Simulation summary

- KHg2AlS4 [I222, orthorhombic], neutral K self-interstitial, 32-atom cell, μ_i = μ_i(pure element): r2SCAN energy of formation -0.45 eV
- BaIr [R-3m], (11-20) surface, 8.7 Å film: HSEsol (remark: doubtful: it includes the strain energy of another functional's geometry) specific surface energy 0.74 J/m^2
- Nb3C2 [P4/mbm, tetragonal]: r2SCAN-L ΔE_f -0.26 eV/atom
- NpOSe(100) surface [P4/nmm, tetragonal], slab thickness = 3.8 Å: PBEsol+SOC total magnetic moment per atom 0.88 μ_B/atom
- CdZn4Se4Te [Imm2, orthorhombic]: HSEsol (remark: doubtful) hole effective mass (harmonic mean over directions) 0.541 m_e
- SnW3Se8 [P-3m1, trigonal]: rSCAN (remark: doubtful: it includes the strain energy of another functional's geometry) E_mix (ref. SnSe2 and WSe2, both P-3m1) 121.0 meV atom⁻¹
- VIn15 [Immm, orthorhombic], close dopant pair: PBEsol (remark: doubtful: the reference from which the result counts may be unsound) pair interaction energy (negative = attractive) -0.382 eV
- Ba3Zn4Ge2 [C2/m, monoclinic], neutral Ba monovacancy (site 2 of 2), 27-atom cell, μ_i = μ_i(pure element): r2SCAN energy of formation 2.82 eV
- Co3Ag2Al(100) surface [C2/m, monoclinic], slab thickness = 4.1 Å: SevenNet-0 (machine-learned potential) specific surface energy 1.55 J/m^2
- Mg6InGa5 [C2/m, monoclinic], neutral Mg monovacancy (next to 6 Ga, 2 In and 4 Mg), 24-atom cell, μ_i = μ_i(pure element): PET-OMat-S (machine-learned potential) energy of formation 0.45 eV
- Fr2RbBiF6 [Fm-3m, cubic], neutral antisite Fr on the Rb sublattice, cell size N_atoms = 40: HSE06 calculated largest gap near E_F 5.732 eV, calculated gap between the highest occupied and lowest unoccupied levels 5.732 eV
- Mg2Cd3S5 [Imm2]: PET-OMAD-S (machine-learned potential) average volume per atom 23.8 Å³ per atom
- BaPbCu2Te4 [Imma, orthorhombic]: r2SCAN+SOC (remark: doubtful: it includes the strain energy of another functional's geometry) E_mix (ref. BaCuTe2 and PbCuTe2, both P4/nmm) -7.421 meV atom⁻¹
- Ga2Al(001) surface [P4/mmm, tetragonal], slab thickness = 6.1 Å: HSE06 DOS near E_F (about ±0.2 eV) 0.492 states/eV per atom
- NpSe3 [P21/m, monoclinic], free-standing 2D crystal, thickness of 2 layers: PBEsol+D4 work function Φ 5.37 eV
- Hf2Ta2AlC3 [P63/mmc, hexagonal]: r2SCAN a-axis length 3.189 Å, c-axis lattice parameter 24.43 Å
- Mg2PtAg3O6, (010) film, about 14 Å thick ({11-20} on the underlying hexagonal axes), with Sr for the outermost Mg: PBEsol DOS near E_F (about ±0.2 eV) 0.572 states/eV per atom
- ZnGeSe [P3m1, trigonal]: WC DOS near E_F (about ±0.4 eV) 0.337 states/eV per atom
- ordered MoSe0.5Te1.5 [C2/m, monoclinic], free-standing 2D crystal, 1-layer slab: HSE06 calculated bandgap 1.59 eV
- CoNiCu3(110) surface [I4mm, tetragonal], slab thickness = 3.5 Å: HSE06 (remark: doubtful: it includes the strain energy of another functional's geometry) specific surface energy 1.47 J/m^2
- Nb6WZn [I4/mmm, tetragonal], Zn-site Cu, 1-in-4 replacement: rev-vdW-DF2 DOS near E_F (about ±0.4 eV) 0.999 states/eV per atom
- Zr3AlC2 MAX phase [P63/mmc, hexagonal], C-site Ge, doped with 25% germanium: r2SCAN DOS near E_F (about ±0.4 eV) 0.400 states/eV per atom
- HfNbSnS6 [P312, trigonal]: HSE06+D3(BJ) DOS near E_F (about ±0.2 eV) 0.149 states/eV per atom
- Fe4Co3Ni9 [R-3m]: PET-OMat-S (machine-learned potential) Hill shear modulus 95.22 GPa, Hill-averaged Young's modulus 240.8 GPa, elastic modulus C11 329.8 GPa, elastic modulus C12 108.6 GPa, elastic modulus C13 75.65 GPa, elastic modulus C33 354.8 GPa